Calculated properties

## wurtzite aluminum nitride, Ti_{Al}–Mg_{Al} pair, +1 charge state, S = 1/2, symmetry close to Cs
DFT-HSE06 results
net spin on all the Al atoms: -0.01 electrons
net spin on all the Mg atoms: 0.03 electrons
net spin on all the N atoms: 0.98 electrons
net spin on all the Ti atoms: 0.00 electrons

## hafnon (hafnium orthosilicate), Ti_{Hf}–Al_{Si} pair, 0 charge state, S = 1/2, symmetry close to Cs
DD-PBE0 on HSE06 geometries results
net spin on all the Al atoms: 0.00 electrons
net spin on all the Hf atoms: -0.01 electrons
net spin on all the O atoms: 1.04 electrons
net spin on all the Si atoms: 0.00 electrons
net spin on all the Ti atoms: -0.02 electrons

## alpha-Al2O3 (R-3c), Hf on Al's site next to interstitial H, charge +1, spin 1/2, about C1 symmetry
PBEsol on HSE06 geometries results
remark: this charge is never the stable one
net spin on all the Al atoms: 0.02 electrons
net spin on all the H atoms: 0.52 electrons
net spin on all the Hf atoms: 0.09 electrons
net spin on all the O atoms: 0.37 electrons

## monoclinic hafnium dioxide, Y_{Hf}–Al_{Hf} pair, q = -1, S = 1/2, approximately C1 symmetry
DD-PBE0 on HSE06 geometries results
remark: this charge is never the stable one
net spin on all the Al atoms: -0.01 electrons
net spin on all the Hf atoms: -0.02 electrons
net spin on all the O atoms: 1.02 electrons
net spin on all the Y atoms: 0.01 electrons

## wurtzite gallium(III) nitride (P63mc), Li_{Ga}–Al_{Ga} pair, net charge 0, spin quantum number 1, approx. C1 local symmetry
DD-PBE0 on HSE06 geometries results
net spin on all the Al atoms: 0.00 electrons
net spin on all the Ga atoms: -0.03 electrons
net spin on all the Li atoms: 0.05 electrons
net spin on all the N atoms: 1.98 electrons

## anatase titania, Y_{Ti}–Al_{Ti} pair, -1 charge state, S = 1/2, symmetry close to Cs
DFT-HSE06 results
remark: this charge is never the stable one
net spin on all the Al atoms: -0.01 electrons
net spin on all the O atoms: 1.03 electrons
net spin on all the Ti atoms: -0.03 electrons
net spin on all the Y atoms: 0.00 electrons

## beta-Ga2O3 (C2/m), Al on Ga's site next to Li on Ga's site, charge +1, spin 3/2, on the Ga site with 4 O at a mean 1.84 Å and the Ga site with 6 O at a mean 2.00 Å, about C1 symmetry
r²SCAN on HSE06 geometries results
remark: the ground state is unsure
net spin on all the Al atoms: -0.01 electrons
net spin on all the Ga atoms: -0.06 electrons
net spin on all the Li atoms: -0.01 electrons
net spin on all the O atoms: 3.07 electrons

## cubic yttrium(III) oxide (Ia-3), H_{i}–Al_{Y} pair, q = +2, S = 1/2, 6-fold coordinated Y site with a mean O–Y distance of 2.28 Å, approximate C1 symmetry
DD-PBE0 on HSE06 geometries results
net spin on all the Al atoms: -0.01 electrons
net spin on all the H atoms: 0.00 electrons
net spin on all the O atoms: 1.03 electrons
net spin on all the Y atoms: -0.03 electrons